DFT results

## Fe8Al3 (space group R-3m)
DFT (PBEsol) results
cell volume per atom: 11 Å³/atom

## ordered Mg0.5Cd0.5Se (space group P-4m2)
HSE06 hybrid DFT results
cell volume per atom: 28 Å³/atom

## Sc3Rh4Ga (space group R-3m)
r2SCAN meta-GGA results
cell volume per atom: 16 Å³/atom

## FeAsSe (space group P2_1/c)
r2SCAN+rVV10 results
cell volume per atom: 16 Å³/atom

## CoZn3 (space group P6_3/mmc), NM calculation
r2SCAN meta-GGA results
cell volume per atom: 12 Å³/atom

## Co6Si2B (space group P-62m)
r2SCAN meta-GGA results
cell volume per atom: 10 Å³/atom

## Sr5Ru19P12 (space group P-62m)
r2SCAN meta-GGA results
cell volume per atom: 15 Å³/atom

## Hf8Sn7O32N (space group Fmmm)
r2SCANh results
cell volume per atom: 12 Å³/atom